crystal	space group	system	functional	remark	harmonic mean of the directional hole effective masses [m₀]
HfH2S2	C2/m	-	r2SCAN+D3(BJ)	doubtful	0.404
Mg2ZrPbO6	R3	+3% biaxial strain in the (0001) plane	SCAN	doubtful	1.263